First-principles data

crystal & space group & system & method & remark & result \\
\hline
monoclinic Bi3SbY4 & P2/c, #13 & neutral vacant Bi site (Va(Bi)) (site 1 of 3), calculated in a cell of 32 atoms & HISS & doubtful: the average over energy may be far from the value at the Fermi level itself, and can even change the other way & density of states within about 0.4 eV of the Fermi level 0.154 states/eV per atom \\
tetragonal GaMgPt2 & I4/mmm, #139 & neutral vacant Ga site (Va(Ga)), calculated in a cell of 32 atoms & DFT (PBEsol) & - & density of states within about 0.4 eV of the Fermi level 0.225 states/eV per atom \\
tetragonal AuPd4Zn5 & P4/mmm, #123 & neutral vacant Zn site (Va(Zn)) (site 1 of 3), calculated in a cell of 40 atoms & DFT (PBEsol) & - & density of states within about 0.4 eV of the Fermi level 0.261 states/eV per atom \\
antiperovskite CCo3Zn & - & substitutional Cd impurity at the Zn site (Cd(Zn)), x_Cd = 12.5% & DFT (r2SCAN) & - & density of states within about 0.4 eV of the Fermi level 0.783 states/eV per atom; spin polarisation near the Fermi level -57.63 %; net spin moment of the cell 30.17 μB; largest spin moment on one atom 1.365 μB \\
tetragonal AgGaPdPt & P4mm, #99 & substitutional Sn impurity at the Ga site (Sn(Ga)), 1/8 substitution & r2SCAN+SOC & - & density of states within about 0.4 eV of the Fermi level 0.268 states/eV per atom \\
trigonal Ga2Ir2LaSr & P-3m1, #164 & substitutional Pt impurity at the Ir site (Pt(Ir)), 1/8 substitution & r2SCAN+SOC & - & density of states within about 0.4 eV of the Fermi level 0.556 states/eV per atom \\
tetragonal CuPt8 & I4/mmm, #139 & substitutional Ni impurity at the Pt site (Ni(Pt)) (next to 2 Cu and 10 Pt), x_Ni = 4.17% & DFT (r2SCAN) & - & density of states within about 0.4 eV of the Fermi level 1.162 states/eV per atom; spin polarisation near the Fermi level -6.15 %; largest spin moment on one atom 1.134 μB \\
cubic ordered Hf0.5Zr0.5Cr2 & F-43m, #216 & substitutional Ti impurity at the Hf site (Ti(Hf)), 1/4 substitution & rMS-RPBEl & - & density of states within about 0.4 eV of the Fermi level 0.785 states/eV per atom \\